Crystal; System; Functional; Distance between Sn and its nearest neighbor Ru in the 0 charge state [angstrom]; tin displacement from the lattice site in the 0 charge state [angstrom]; Distance between Sn and its nearest neighbor Ru in the -1 charge state [angstrom]; tin displacement from the lattice site in the -1 charge state [angstrom]
B20 RuSi; Sn incorporated on the Si sublattice; hybrid DFT (HSE06); 2.50; 0.07; 2.52; 0.03